At the GGA-PBE level, stannite-type Cu₂ZnSnS₄ (-0.8% (001) biaxial strain) shows a strain along the (001) plane normal of 0.975 %.
According to GGA-PBEsol, Mg₃Na₂P₂S (space group P4/mmm) (-2.4% (001) biaxial strain) has a strain along the (001) plane normal of 0.969 %.